Computed values

crystal; symmetry; system; functional; result
VTiZnLiN4; Pc; -; DFT (r2SCAN); bulk modulus 137 GPa
Sc2TeO6; P4_2/mnm; -; DFT (r2SCAN); volume 11.8 Å³ per atom
Mo5GeB2; I4/mcm; (112) facet; DFT (r2SCAN); surface energy 2.69 J/m²
TiAlCaN3; Cmcm; -; hybrid DFT (HSE06); theoretical band gap 2.07 eV
BiHgCaNa; F-43m; -; r²SCAN+rVV10; magnetic moment 0.00 μB per atom
WTaN2; P-6m2; -; DFT (r2SCAN); magnetic moment 0.00 μB per atom
SnPtS; P2_13; temperature: 300; DFT (r2SCAN); "lattice thermal conductivity in its best direction at 300 K by the Boltzmann equation in r2SCAN 12.51 W/(m K); mean lattice thermal conductivity with one isotope of each element at 300 K by the Boltzmann equation in r2SCAN 12.94 W/(m K); share of the heat-carrying phonons' scattering that is by four-phonon collisions at 300 K by the Boltzmann equation in r2SCAN 5.2 %; free path beyond which half of the heat is carried at 300 K by the Boltzmann equation in r2SCAN 108.7 nm; lattice thermal conductivity along a at 300 K by the Boltzmann equation in r2SCAN 12.51 W/(m K); lattice thermal conductivity along b at 300 K by the Boltzmann equation in r2SCAN 12.51 W/(m K)"
La3ScB4O12; P-1; -; DFT (r2SCAN); "density 4.66 g/cm³; cohesive energy 7.02 eV/atom"